Computed values

SevenNet-l3i5 (machine-learned potential) run on RbYIn₂I₆ (R3) (remark: doubtful: it relaxed to a cell whose proportions differ from the given one's by over 8%) finished: minimum optical phonon frequency ω_min at the Γ point (imaginary modes negative) = 18.29 1/cm
GFN1-xTB (tight binding) run on TiPt₂S₂Se₄ (P3m1), under 0.5 GPa (remark: doubtful: it relaxed to a cell whose proportions differ from the given one's by over 8%) finished: mean atomic volume = 17.8 Å³ per atom
PET-MAD-S 1.6 (machine-learned potential) run on Ag₂CuIn (P3m1) finished: G_Hill = 26.93 GPa, E_VRH = 72.84 GPa, elastic stiffness coefficient c11 = 105.7 GPa, elastic stiffness coefficient c12 = 67.03 GPa, elastic stiffness coefficient c13 = 62.57 GPa, elastic stiffness coefficient c33 = 152.0 GPa
DFT (LDA) run on Ni₃AgIn₅ (I4̄m2) finished: density of states N(E) averaged over approximately EF ± 0.2 eV = 0.484 states/eV per atom
DFT-PBEsol run on Nb₃CrC₂N₂ (P3m1), FM ordering finished: density of states N(E) averaged over approximately EF ± 0.4 eV = 0.510 states/eV per atom, DOS spin polarization near EF = 13.42 %, highest spin moment of any atom = 1.553 μ_B
SevenNet-0 (machine-learned potential) run on Pd₃Au₈ (C2/m) finished: minimum optical phonon frequency ω_min at the Γ point (imaginary modes negative) = 33.71 1/cm
DFT-PBEsol run on AgRu2Al3In (Amm2) finished: mean atomic volume = 15.3 Å³ per atom
rev-vdW-DF2 run on TiTe2 (Pa-3) finished: Poisson's ratio from the Hill-averaged bulk and shear moduli = 0.334, vL (polycrystal) = 4.034 km s⁻¹, vt (polycrystal) = 2.013 km s⁻¹, Debye temperature ΘD from the average sound velocity = 226.0 K
DFT-r2SCAN run on Pb2HfTiO6 (P4/mmm) (remark: doubtful) finished: electron band mass = 0.80 m_0
vdW-DF2 run on SrPdIrAl₅ (Imm2) (remark: doubtful: it includes the strain energy of another functional's geometry) finished: formation energy = -0.70 eV atom⁻¹
MACE-MPA-0 (machine-learned potential) run on Lu2CuO4 (I4/mmm) finished: elastic stiffness coefficient c44 = 16.82 GPa, Poisson's ratio from the Hill-averaged bulk and shear moduli = 0.346
DFT-r2SCAN run on Ga₃Al₂P₄Sb (Cm) finished: lattice parameter a = 13.12 Å, b = 3.956 Å, lattice constant c = 9.685 Å, volumetric mass density = 3.865 g cm⁻³, nearest-neighbor distance averaged over all atoms = 2.388 Å, conventional-cell β = 119.5 °